## triclinic Zn2SnSiBiAs3 (space group P1)
LDA results
remark: doubtful: it includes the strain energy of another functional's geometry
enthalpy of formation: 0.0 eV atom⁻¹

## cubic CuMoHf2 (space group Fm-3m)
HSE06 results
remark: doubtful: it includes the strain energy of another functional's geometry
enthalpy of formation: -0.1 eV atom⁻¹

## rhombohedral Ti4C3 (space group R3m)
PBEsol results
enthalpy of formation: -0.8 eV atom⁻¹

## trigonal AgIr2Ru3 (space group P3m1)
WC results
remark: doubtful: it includes the strain energy of another functional's geometry
enthalpy of formation: 0.1 eV atom⁻¹